First-principles data

When OsFeMnMgO6 (No. 146) is calculated with r2SCAN, the calculated band gap is 0.56 eV. When NO2 (No. 160) is calculated with r2SCAN, the calculated band gap is 1.08 eV.